Computed values

Within DFT (LDA), zinc acetylide in P$\bar{3}$m1 is found to have a density of 4.72 g/cm³ and a states at Fermi level of 0.08 per eV per atom.
Within DFT (r2SCAN), B2 TaRu in Pm-3m is found to have a density of 14.84 g/cm³, an energy above competing phases of 98 meV/atom, a cohesive energy of 7.46 eV/atom and a states at Fermi level of 0.99 per eV per atom. In experiments on TaRu (L1_0, P4/mmm), the density is 14.83 g/cm³.
CaAlB4 in Cmmm was studied in DFT (r2SCAN), where its density equals 3.00 g/cm³, its cohesive energy equals 5.42 eV/atom and its states at Fermi level equals 0.10 per eV per atom.
Within DFT (r2SCAN), LiTiRhSn in F$\bar{4}$3m is found to have a density of 7.48 g/cm³, an energy above competing phases of -91 meV/atom and a cohesive energy of 4.46 eV/atom.
Within r²SCAN+rVV10, CsKSe$_{3}$ in Cmc2$_{1}$ is found to have a density of 3.98 g/cm³ and a cohesive energy of 2.91 eV/atom.
Within DFT (r2SCAN), platinum dioxide in Fd$\bar{3}$m is found to have a density of 9.02 g/cm³, an energy above competing phases of 73 meV/atom and a cohesive energy of 4.34 eV/atom. Experiment gives PtO2 (P-3m1) a density of 10.2 g/cm³.
Within DFT (r2SCAN), Tl$_{3}$Pb in Pm$\bar{3}$m is found to have a density of 11.30 g/cm³, an energy above competing phases of 10 meV/atom, a cohesive energy of 2.26 eV/atom and a states at Fermi level of 0.33 per eV per atom.
Within DFT (r2SCAN), sodium tungstate in Fddd is found to have a density of 4.62 g/cm³, an energy above competing phases of 46 meV/atom and a cohesive energy of 5.36 eV/atom.
BaMgBiH in P3m1 was studied in DFT (r2SCAN), where its density equals 5.74 g/cm³, its energy above competing phases equals -38 meV/atom and its cohesive energy equals 2.89 eV/atom.
Re$_{2}$Al$_{3}$Ge in Amm2 was studied in DFT (r2SCAN), where its density equals 10.19 g/cm³, its cohesive energy equals 5.23 eV/atom and its states at Fermi level equals 0.501 per eV per atom.
Y$_{2}$RhIr in Fm$\bar{3}$m was studied in DFT-PBEsol, where its density equals 10.14 g/cm³ and its states at Fermi level equals 0.37 per eV per atom.
Within r²SCAN+rVV10, arsenic monosulfide in Ccc2 is found to have a density of 3.73 g/cm³ and a cohesive energy of 3.12 eV/atom. When AsS (α, P21/c) is measured, the density is 3.5 g/cm³ (298 K).
Li$_{2}$RhH$_{3}$ in Immm was studied in DFT (r2SCAN), where its density equals 3.88 g/cm³, its energy above competing phases equals 17 meV/atom, its cohesive energy equals 3.03 eV/atom and its states at Fermi level equals 0.10 per eV per atom.
Within DFT (r2SCAN), Sn8P7S in Fm-3m is found to have a density of 5.72 g/cm³, an energy above competing phases of 53 meV/atom and a states at Fermi level of 0.27 per eV per atom.
RuRhAs2 in P21/m was studied in DFT (r2SCAN), where its density equals 9.51 g/cm³, its energy above competing phases equals -1 meV/atom, its cohesive energy equals 4.82 eV/atom and its states at Fermi level equals 0.21 per eV per atom.
barium zirconium borate in R$\bar{3}$ was studied in DFT (r2SCAN), where its density equals 4.37 g/cm³ and its cohesive energy equals 6.89 eV/atom.
Within DFT (r2SCAN), LaCo$_{4}$B$_{4}$ in P4$_{2}$/n is found to have a density of 7.34 g/cm³, an energy above competing phases of 25 meV/atom, a cohesive energy of 5.62 eV/atom and a states at Fermi level of 0.38 per eV per atom.
KAgCrO$_{4}$ in P6$_{3}$ was studied in r²SCAN+rVV10, where its density equals 3.77 g/cm³, its energy above competing phases equals 52 meV/atom and its cohesive energy equals 4.38 eV/atom.
Sr$_{6}$HgRe$_{12}$O$_{48}$ in P222 was studied in DFT (r2SCAN), where its density equals 4.66 g/cm³, its energy above competing phases equals 3 meV/atom and its cohesive energy equals 5.72 eV/atom.
Within DFT (r2SCAN), ZrTaN$_{3}$ in C2/m is found to have a density of 7.82 g/cm³ and a cohesive energy of 6.96 eV/atom.
Zr3NbCuAl in C2 was studied in DFT-PBE, where its density equals 6.61 g/cm³, its energy above competing phases equals 82 meV/atom, its cohesive energy equals 5.59 eV/atom and its states at Fermi level equals 0.92 per eV per atom.
NaIrP in P2$_{1}$3 was studied in DFT (r2SCAN), where its density equals 6.84 g/cm³, its energy above competing phases equals 122 meV/atom, its cohesive energy equals 4.34 eV/atom and its states at Fermi level equals 0.44 per eV per atom.
Within DFT (r2SCAN), tin(II) chloride fluoride in Pnma is found to have a density of 4.10 g/cm³, an energy above competing phases of -9 meV/atom and a cohesive energy of 3.61 eV/atom.
Chevrel phase NaMo$_{6}$S$_{8}$ was studied in DFT (r2SCAN), where its density equals 5.10 g/cm³, its energy above competing phases equals 5 meV/atom, its cohesive energy equals 4.79 eV/atom and its states at Fermi level equals 0.55 per eV per atom.
Within DFT (r2SCAN), Hf$_{2}$AlGe$_{2}$ in P$\bar{3}$m1 is found to have a density of 8.62 g/cm³, an energy above competing phases of 422 meV/atom, a cohesive energy of 5.02 eV/atom and a states at Fermi level of 0.44 per eV per atom.
Ti$_{4}$NbN$_{5}$ in I4/m was studied in DFT (r2SCAN), where its density equals 6.04 g/cm³, its energy above competing phases equals 39 meV/atom, its cohesive energy equals 6.69 eV/atom and its states at Fermi level equals 0.35 per eV per atom.
LiGeCl$_{3}$ in R$\bar{3}$ was studied in DFT (r2SCAN), where its density equals 2.38 g/cm³, its energy above competing phases equals 55 meV/atom and its cohesive energy equals 3.19 eV/atom.
Within r²SCAN+rVV10, Cs$_{2}$AgCuO$_{2}$ in C2/m is found to have a density of 4.81 g/cm³, an energy above competing phases of 49 meV/atom and a cohesive energy of 3.39 eV/atom.
NaAsTe$_{2}$ in R$\bar{3}$m was studied in r²SCAN+rVV10, where its density equals 5.21 g/cm³, its energy above competing phases equals 40 meV/atom and its cohesive energy equals 2.71 eV/atom.
Within r²SCAN+rVV10, In$_{3}$ICl$_{2}$ in Cmcm is found to have a density of 4.63 g/cm³, an energy above competing phases of 55 meV/atom and a cohesive energy of 2.80 eV/atom.
In2N in P3m1 was studied in r²SCAN+rVV10, where its density equals 7.01 g/cm³, its energy above competing phases equals 58 meV/atom, its cohesive energy equals 3.41 eV/atom and its states at Fermi level equals 0.23 per eV per atom.
TiBeB in Imma was studied in r²SCAN+rVV10, where its density equals 3.83 g/cm³, its energy above competing phases equals 40 meV/atom, its cohesive energy equals 5.69 eV/atom and its states at Fermi level equals 0.31 per eV per atom.